First-principles data

[EV93] rhombohedral SbInS3 [#161]: average ε_∞ = 9.810, directionally averaged long-wavelength refractive index = 3.132
[PBEsol] monoclinic La6As3P [#8], +1% uniaxial strain along [100] (remark: without LO-TO splitting): highest optical phonon frequency at Γ = 252 cm^-1